First-principles data

compound	space group	system	functional	remark	density of states within about 0.2 eV of the Fermi level [states/eV per atom]
Nb4W2Mo3	P-3m1	biaxially strained by +1% in the (0001) plane, cell otherwise fixed	mBEEF	doubtful	0.573